According to r²SCAN, As1 Ca1 Fe1 P1 Rh1 (space group Imm2) (sheared by +2.25% between the [010] and [001] axes) has an average nearest-neighbour interatomic distance of 2.447 Å, a distance from arsenic to the closest atom in its first coordination shell of 2.384 Å and a first-shell As bond distance (max.) of 2.998 Å.

At the r²SCAN level, Fe3GaN (space group Cmcm) shows a DOS near EF (about ±0.2 eV) of 0.675 states/eV per atom, a near-EF spin polarization of -37.06 % and a maximum spin magnetic moment on a single atom of 2.371 μ_B.

According to DFT-LDA, Be1 Te5 Zn4 (space group I-4) has a directionally averaged hole effective mass (harmonic mean) of 0.213 m₀.

According to MACE-MPA-0 (machine-learned potential), ordered Mg0.25Hg0.5Zn0.25Te (space group R3m) has a G_VRH of 14.47 GPa, a Young's modulus E in the Hill approximation of 38.25 GPa, an elastic modulus C11 of 59.03 GPa, an elastic modulus C12 of 26.61 GPa, an elastic modulus C13 of 21.04 GPa and an elastic modulus C33 of 66.53 GPa.